HgCd<sub>3</sub>SeS<sub>3</sub> (Amm2) by vdW-DF3-opt1 (remark: doubtful: it includes the strain energy of another functional's geometry) → enthalpy of mixing ΔH<sub>mix</sub> from the Amm2 end members Cd<sub>3</sub>HgS<sub>4</sub> and Cd<sub>3</sub>HgSe<sub>4</sub> 1.503 meV atom⁻¹
HgCd<sub>3</sub>Se<sub>3</sub>S (Amm2) by vdW-DF3-opt1 (remark: doubtful: it includes the strain energy of another functional's geometry) → enthalpy of mixing ΔH<sub>mix</sub> from the Amm2 end members Cd<sub>3</sub>HgS<sub>4</sub> and Cd<sub>3</sub>HgSe<sub>4</sub> 7.258 meV atom⁻¹